Simulation summary

| Crystal | Symmetry | Functional | Remark | Net moment [μB/atom] |
|---|---|---|---|---|
| tetragonal magnesium platinum silicide (MgPt15Si8) | No. 119 | r2SCAN | - | 0.00 |
| orthorhombic intermetallic CaRhBi | No. 62 | r2SCAN | - | 0.00 |
| trigonal thallium chromium telluride (TlCrTe2) | No. 164 | r2SCAN | the magnetic order is undecided | 0.00 |
| tetragonal intermetallic Mn3Co4Al | No. 139 | r2SCAN+rVV10 | - | 1.50 |
| Sb2AsTe | R-3m | r2SCAN+rVV10 | - | 0.00 |
| tetragonal ordered Mg0.5Zn0.5Te | No. 115 | r2SCAN | - | 0.00 |
| trigonal zinc tantalum oxide (Zn4Ta2O9) | No. 165 | r2SCAN | - | 0.00 |
| rhombohedral titanium molybdenum carbide (Ti4MoC5) | No. 166 | revTPSS | - | 0.00 |
| triclinic thulium titanium tantalum carbide (Tm7TiTa8C16) | No. 2 | PBEsol | 4f moments left out | 0.00 |
| monoclinic vanadium gold carbide (V15AuC8) | No. 8 | r2SCAN | - | 0.00 |
| monoclinic barium magnesium tin oxide (Ba4MgSn11O16) | No. 6 | r2SCANh | - | 0.00 |
| Ga6Ge5 | R-3c | r2SCAN | - | 0.00 |
| orthorhombic NiCu6Dy2Ba4O15 | No. 65 | r2SCAN | 4f moments left out | 0.00 |
| rhombohedral intermetallic Mg3Rh3In | No. 166 | r2SCAN | - | 0.00 |
| tetragonal cerium cobalt silicide (CeCo9Si4) | No. 140 | r2SCAN | the magnetic order is undecided | 0.78 |
| orthorhombic intermetallic Gd2Rh2Pb | No. 71 | r2SCAN+rVV10 | the magnetic order is undecided | 2.84 |